Within r²SCAN, an O atom (bonded to 1 In, 1 Ga and 1 Zn; 3.66 Å from the defect) at an O vacancy holding one H (charge +1; as H on metal; the missing O was bonded to 1 In, 1 Ga and 1 Zn; nearest metals Ga at 1.9 Å, In at 2.1 Å, Zn at 2.2 Å, Ga at 3.5 Å and Zn at 3.6 Å) in amorphous In-Ga-Zn oxide (In:Ga:Zn = 1:4:1) (remark: such values missed their lab check; a learned potential made the glass) is found to have a quadrupole coupling C_Q of ¹⁷O of 4.65 MHz and a field-gradient asymmetry η of 0.50.
An O atom (bonded to 2 Ga and 1 Zn; 3.04 Å from the defect) at an O vacancy with one H 2.1 Å away (charge -1; as H on metal; the missing O was bonded to 3 Ga; the metals nearest to the vacant site are Ga at 1.5 Å, Ga at 1.7 Å, Ga at 2.5 Å, Ga at 3.5 Å and Zn at 3.5 Å) in amorphous Ga-Zn-O with Ga:Zn = 5:1 was studied in HSE06 on r²SCAN geometries (remark: such values missed their lab check; a learned potential made the glass; metals trap two of the electrons), where its quadrupole coupling C_Q of ¹⁷O equals 4.77 MHz.
Within HSE06 on r²SCAN geometries, an O atom (bonded to 3 In; 3.55 Å from the defect) at an O vacancy with one H 2.6 Å away (charge -1; as H on metal; the missing O was bonded to 3 In and 1 Ga; the metals nearest to the vacant site are In at 1.7 Å, Ga at 2.2 Å, In at 2.2 Å, Ga at 2.5 Å and Ga at 3.5 Å) in amorphous In-Ga oxide (In:Ga = 2:1) (remark: such values missed their lab check; a learned potential made the glass; metals trap two of the electrons, and in HSE06 such forms are almost never as stable as charge +1; the sign means little, as η is near 1) is found to have a quadrupole coupling C_Q of ¹⁷O of 3.49 MHz.
An O atom (bonded to 2 In and 1 Zn; 2.93 Å from the defect) at an O vacancy holding one H (charge -1; as H on metal; the missing O was bonded to 2 In, 1 Ga and 1 Zn; nearest metals Zn at 1.9 Å, In at 2.3 Å, In at 2.3 Å, Ga at 2.5 Å and In at 3.4 Å) in amorphous oxide with a metal composition of In:Ga:Zn = 1:2:1 was studied in r²SCAN (remark: such values missed their lab check; a learned potential made the glass; it may ionize in a larger cell; metals trap two of the electrons, and in HSE06 such forms are almost never as stable as charge +1), where its quadrupole coupling C_Q of ¹⁷O equals 4.88 MHz and its field-gradient asymmetry η equals 0.23.
An O atom (neighbours Zn at 1.95 Å (which has 5 O), In at 2.10 Å (6 O), In at 2.22 Å (5 O), In at 2.35 Å (6 O); 2.48 Å from the defect) at interstitial H (charge -1; as H on metal; nearest metals In at 1.9 Å, In at 2.0 Å, Ga at 3.0 Å, Ga at 3.2 Å and In at 3.4 Å) in amorphous oxide with a metal composition of In:Ga:Zn = 2:3:1 was studied in HSE06 on r²SCAN geometries (remark: such values missed their lab check; a learned potential made the glass; the structure isn't a minimum in HSE06; usually not the lowest form at this charge), where its quadrupole coupling C_Q of ¹⁷O equals -1.54 MHz and its field-gradient asymmetry η equals 0.07.
An O atom (bonded to 2 Ga and 1 Zn; 3.40 Å from the defect) at interstitial H (charge +1; as a hydroxyl; nearest metals Ga at 2.3 Å, Ga at 2.5 Å, Ga at 2.5 Å, Ga at 2.7 Å and Zn at 2.8 Å) in amorphous Ga-Zn-O with Ga:Zn = 2:1 was studied in HSE06 on r²SCAN geometries (remark: such values missed their lab check; a learned potential made the glass; includes a lasting rearrangement of the glass), where its quadrupole coupling C_Q of ¹⁷O equals 5.43 MHz.
Within r²SCAN, an O atom (bonded to 3 In and 1 Zn; 3.69 Å from the defect) at an O vacancy (charge +2; the missing O was bonded to 2 In and 1 Zn; nearest metals Zn at 2.2 Å, In at 2.3 Å, In at 2.4 Å, Zn at 2.7 Å and In at 3.0 Å) in amorphous oxide with a metal composition of In:Ga:Zn = 3:1:2 (remark: such values missed their lab check; a learned potential made the glass; includes a lasting rearrangement of the glass) is found to have a quadrupole coupling C_Q of ¹⁷O of -1.56 MHz and a field-gradient asymmetry η of 0.26.
Within r²SCAN with semicore states, an O atom (bonded to 2 In and 2 Zn at 1.96 to 2.20 Å) in amorphous In-Ga-Zn oxide (In:Ga:Zn = 2:1:3) (defect-free, quenched sample 5) (remark: such values missed their lab check; a learned potential made the glass) is found to have a quadrupole coupling C_Q of ¹⁷O of -2.38 MHz.